Computed values

Calculations on an As–Ge defect pair (As_Si–Ge_Si) in α-quartz silica [No. 154] (charge 0, spin 1/2, about C1 symmetry, nucleus: O with 1 Si at 1.62 Å and 1 As at 1.74 Å, 1.74 Å from the atom with the most spin) with DD-PBE0 on HSE06 geometries (remark: this charge is never the stable one) yield a ¹⁷O A_iso of -47.3 MHz, an anisotropic part b of the ¹⁷O hyperfine interaction (A∥ = a_iso + 2b) of -4.31 MHz, a nuclear quadrupole coupling constant of ¹⁷O of -8.16 MHz and a net unpaired spin inside the atomic Voronoi polyhedron of 0.023 electrons. With RPBE, we obtain for Ta at the coincidence-site interface formed by Ru(0001) and 3C-SiC(111) with Si termination (one solute atom per 0.76 nm², matched at 4:3 surface cells, rotated by 30°, SiC strained by 1.4% and 1.4%) (remark: the same calculation in r2SCAN missed its lab check; an idealized interface, with no sites tried inside the SiC; a lower, rearranged form on a fracture surface isn't counted; includes a transfer of charge that parted faces wouldn't have) a change in Griffith work of interfacial separation per solute atom (Rice-Wang, negative if embrittling), solute on the SiC fracture surface of 2.77 eV. Calculations on the etch step (*Si)(*SiH)2SiH + HF(g) + NH3(g) → (*Si)(*SiH)2SiF + H2(g) + NH3(g) (HF replacing H, with NH3 as the proton's relay) on slab of Si(110) whose top-layer atoms are each capped with one H (1.25 nm² cell) with HSE06-D3(BJ)//r2SCAN+rVV10 (remark: its k-points omit Γ, so the gap may be too wide) yield a calculated thin-slab energy gap before the reaction step, taking surface states into account of 2.51 eV, a pre-reaction highest occupied energy level of the slab with respect to vacuum of -5.54 eV, a slab conduction band minimum (CBM) including surface states, relative to vacuum, before reaction of -3.03 eV, a calculated energy gap E_g of the thin slab with its surface states at the transition state of 2.43 eV, a calculated electronic band gap of the thin slab model at the end of the step, including surface states, with any evolved gas removed of 2.51 eV and a slab HOMO energy vs. vacuum after reaction, with any gas-phase product removed of -5.70 eV. With ωB97M-V//ωB97X-D3(BJ), we obtain for the gas-phase dissociative electron attachment e⁻ + ReMe3 → ReMe2 + CH3⁻ (remark: not checked against measurements) a thermochemical threshold E_th(0 K) of 2.48 eV. With one-shot HSE06 on r2SCAN+rVV10 orbitals and geometries, we obtain for a free-standing (001) film of 6 cation layers cut from polar orthorhombic (Pca21) HfO2 (polar axis c, 1×2 cell, with 2 × (OH⁻ added on the positive face and H⁺ added on the negative face), doped with 1 La for Hf and 1 interstitial H per 52 Å² cell, dopants in the middle layers) (remark: not checked against measurements; sensitive to the arrangement of H; the k-mesh can miss a band edge) an ionization energy (IE) of the surface toward which the polarization points of 7.67 eV, an IP on the negative side of the polarization of 7.75 eV, an electron affinity χ of the positively poled surface of 2.14 eV, an electron affinity of the negative polar surface of 2.23 eV and a calculated band gap (counting any surface states) of 5.52 eV. With rev-vdW-DF2, we obtain for the band of the Si-H stretch of SiH bonded to three C (2 modes per cell) at the reacting site before the step H* + H* → H2(g) (at two neighbouring atoms of a step's edge (Si-H and Si-H); with very narrow terraces) on H-covered (000-1) surface of 4H-SiC with steps one bilayer high (2.6 nm² cell) a mean length of the bonds involved in the stretch of 1.508 Å. With HSE06 on r2SCAN+rVV10 geometries, we obtain for polar orthorhombic (Pca21) HfO2 with Si on 6.25% of the cation sites ((001) film at -3% biaxial strain, one quasi-random Hf30Si2O64 cell, uniform polarization reversal through the tetragonal structure) (remark: the tetragonal structure is distorted) a calculated band gap (at the transition state) of 5.88 eV. Calculations on an O atom (bonded to 2 In, 1 Ga and 1 Zn; 2.98 Å from the defect) at interstitial H (charge -1; as H on metal; nearest metals Zn at 1.6 Å, In at 1.8 Å, In at 3.0 Å, Ga at 3.2 Å and In at 3.2 Å) in amorphous In-Ga-Zn oxide (In:Ga:Zn = 4:1:1) with DFT-r2SCAN (remark: not checked against measurements; a learned potential made the glass; usually not the lowest form at this charge; without the cell's charged background, about 0.2 eV higher per unit of positive charge; with the core hole its sign may differ) yield an O 1s binding energy shift in the initial-state approximation, relative to the O mean in the pristine film of -0.06 eV and a defect-induced initial-state shift in the O 1s binding energy of the same atom of -0.19 eV.